Calculated properties

Crystal & System & Method & Remark & Result \\
\hline
a-InGaZnO (In:Ga:Zn = 1:1:4) & O atom (bonded to 1 Ga and 3 Zn; 2.76 Å from the defect) at an O vacancy (charge +2; the missing O was bonded to 1 Ga and 2 Zn; nearest metals Zn at 2.1 Å, Zn at 2.3 Å, Ga at 2.9 Å, Zn at 3.1 Å and Zn at 3.2 Å) & HSE06 on r²SCAN geometries & such values missed their lab check; a learned potential made the glass & C_Q (e²qQ/h) of ¹⁷O 3.93 MHz \\
amorphous In-Ga oxide (In:Ga = 2:1) & O atom (bonded to 2 In and 2 Ga; 2.61 Å from the defect) at an O vacancy (charge 0; the missing O was bonded to 2 In and 1 Ga; nearest metals In at 1.7 Å, Ga at 1.9 Å, In at 2.4 Å, In at 3.4 Å and In at 3.4 Å) & r²SCAN & such values missed their lab check; a learned potential made the glass; it may ionize in a larger cell & C_Q (e²qQ/h) of ¹⁷O 2.11 MHz; η_Q 0.41 \\
amorphous Ga-Zn mixed oxide with a molar Ga-to-Zn ratio of 2:1 & O atom (bonded to 1 Ga and 2 Zn; 2.84 Å from the defect) at an O vacancy holding one H (charge +1; as H on metal; the missing O was bonded to 2 Ga and 1 Zn; nearest metals Ga at 1.9 Å, Zn at 2.0 Å, Ga at 2.5 Å, Ga at 2.5 Å and Zn at 3.5 Å) & LAK on r²SCAN geometries & such values missed their lab check; a learned potential made the glass; includes a lasting rearrangement of the glass & C_Q (e²qQ/h) of ¹⁷O -3.66 MHz \\
amorphous Ga-Zn mixed oxide with a molar Ga-to-Zn ratio of 1:5 & O atom (bonded to 1 Ga and 2 Zn; 2.17 Å from the defect) at interstitial H (charge -1; as a hydroxyl; nearest metals Ga at 2.3 Å, Zn at 2.6 Å, Zn at 2.7 Å, Ga at 2.7 Å and Ga at 3.4 Å) & r²SCAN & such values missed their lab check; a learned potential made the glass; metals trap two of the electrons, and in HSE06 such forms are almost never as stable as charge +1 & C_Q (e²qQ/h) of ¹⁷O 4.70 MHz; η_Q 0.64 \\